With Boltzmann equation in r²SCAN, we obtain for monoclinic CdZn3Sb8 (C2) (temperature: 300) a r2SCAN BTE lattice thermal conductivity at 300 K, averaged over x, y and z of 4.10 W/m·K, a smallest principal value of the lattice thermal conductivity tensor at 300 K from the Boltzmann transport equation with r²SCAN of 3.54 W/m·K, a κph anisotropy ratio (max/min, 300 K, r2SCAN-BTE) of 1.25, a ⟨Γ/ω⟩ (phonon BTE, r2SCAN, 300 K) of 1.12 % and a relative coherence contribution to the lattice thermal conductivity at 300 K (BTE, r2SCAN) of 2.14 %.

With Boltzmann equation in r²SCAN, we obtain for orthorhombic Cu3Mg4Hg4Ga3Te14 (C222) (temperature: 300) a r2SCAN BTE lattice thermal conductivity at 300 K, averaged over x, y and z of 1.00 W/m·K, a ⟨Γ/ω⟩ (phonon BTE, r2SCAN, 300 K) of 3.36 % and a relative coherence contribution to the lattice thermal conductivity at 300 K (BTE, r2SCAN) of 15.17 %.

With Boltzmann equation in r²SCAN, we obtain for monoclinic Al4Ti3O12 (C2/m) (temperature: 300) a r2SCAN BTE lattice thermal conductivity at 300 K, averaged over x, y and z of 8.14 W/m·K, a r2SCAN phonon thermal conductivity κph in the direction of poorest heat conduction at 300 K of 4.10 W/m·K, a κph anisotropy ratio (max/min, 300 K, r2SCAN-BTE) of 3.49, a ⟨Γ/ω⟩ (phonon BTE, r2SCAN, 300 K) of 3.39 % and a relative coherence contribution to the lattice thermal conductivity at 300 K (BTE, r2SCAN) of 11.53 %.

Calculations on Ag3Sn4SiP6 (I-42m) (temperature: 300) with Boltzmann equation in r²SCAN yield a r2SCAN BTE lattice thermal conductivity at 300 K, averaged over x, y and z of 0.75 W/m·K, a smallest principal value of the lattice thermal conductivity tensor at 300 K from the Boltzmann transport equation with r²SCAN of 0.74 W/m·K, a κph anisotropy ratio (max/min, 300 K, r2SCAN-BTE) of 1.01, a ⟨Γ/ω⟩ (phonon BTE, r2SCAN, 300 K) of 4.37 % and a relative coherence contribution to the lattice thermal conductivity at 300 K (BTE, r2SCAN) of 26.48 %.